{"compound": "CaSn2Br6", "space_group": "C2/m", "system": "sheet, 3 layers", "method": "DFT-HSE06", "electron affinity χ [eV]": 3.80}
{"compound": "Nb2LaO6", "space_group": "C2/m, monoclinic", "system": "(110)-oriented surface, slab thickness = 7.3 Å", "method": "DFT-r2SCAN", "electron affinity χ [eV]": 3.16}